MnMo in Cmmm
functional: WC
net spin moment: 0.7 μB/atom

potassium hexafluororhodate(IV) (K2RhF6) in P-3m1, (10-10)-oriented surface, 9.9 Å film
functional: PBEsol
net spin moment: 0.1 μB/atom

Ni2PtFe(1 1 0) surface in Imma, 8.5 Å film
functional: BLYP
net spin moment: 1.2 μB/atom

NiCo(11-20) surface in R-3m, 6.1 Å film
functional: PBEsol
net spin moment: 1.2 μB/atom

MnMgGe(0 0 1) surface in P4/nmm, 6.4 Å film
functional: PBEsol
net spin moment: 0.7 μB/atom

Pd2PtFe3(1 1 0) surface in P4/mmm, 5.8 Å film
functional: PBE
net spin moment: 1.8 μB/atom

CuCo(11-20) surface in P-6m2, 4.9 Å film
functional: PBEsol
net spin moment: 0.8 μB/atom

MnFe2Ni3 in P2/m, (001) surface, 18.2 Å film
functional: LDA
net spin moment: 1.5 μB/atom